First-principles data

rock-salt NbC (Fm-3m), (110) surface, 9.4 Å film
functional: PBEsol
E_surf: 3.35 J/m2
lab value: NbC (Fm-3m): mean surface energy = 2.35 J/m²